Sb3O5F3 (space group P1) by the Bethe-Salpeter equation (on r²SCAN's bands) => E_b^BSE (lowest singlet exciton) 0.879 eV, splitting between the lowest singlet and the lowest bright exciton 0.000 meV, first bright exciton's total oscillator strength 0.13 per nm³, exciton singlet–triplet splitting 182.3 meV
CaScFeH6 (space group F-43m) by r2SCAN => crystallographic density D_x 3.22 g/cm^3, energy above the convex hull of competing phases 75 meV atom⁻¹, cohesion energy 3.25 eV per atom, D(E_F) 0.33 per eV per atom
Zr(SCN)2S (space group P1) by r²SCAN, of the electrons alone, at long wavelengths => birefringence Δn 0.931, refractive index 2.342
thallous perrhenate (space group #4) by r2SCAN (remark: without LO-TO splitting) => highest optical phonon frequency at Γ 996 cm^-1